Simulation summary

HSE06 run on Zn4MgSeTe4 in R3m, at 2 GPa finished: calculated direct band gap = 1.791 eV
WC run on Mg2SiGeO6 in C2/m finished: calculated direct band gap = 3.233 eV
HSE06 run on AgCaP in P6_3/mmc finished: calculated direct band gap = 0.844 eV
N12 run on GaCuI4 in I-4, on the lattice of CuAlI4 (remark: doubtful: it relaxed to a cell whose proportions differ from the given one's by over 8%) finished: calculated direct band gap = 2.065 eV
HSE06 run on β-AlAgO2, -3.6% biaxial strain in the (001) plane, other dimensions held finished: calculated direct band gap = 2.711 eV
r2SCAN+D3(BJ)-ATM run on ScKSe2 in R-3m finished: calculated direct band gap = 2.356 eV
HSE06 run on LiCsGeF6 in P312 finished: calculated direct band gap = 8.535 eV
rVV10 run on ZrPt2S2Se4 in C2/m, on the lattice of ZrSn2S2Se4 finished: calculated direct band gap = 0.808 eV
PBEsol run on In2Zn2CdO6 in R3m, at 2.5 GPa finished: calculated direct band gap = 0.414 eV
RS-DDH run on BaPO3 in R3m finished: calculated direct band gap = 3.829 eV
HSE06 run on MgPb5ZnTe7 in R3m finished: calculated direct band gap = 1.456 eV
PBEsol run on full-Heusler TiFe2Ge in Fm-3m (remark: doubtful: the gap is so narrow that the bands may be crossed or inverted) finished: calculated direct band gap = 0.150 eV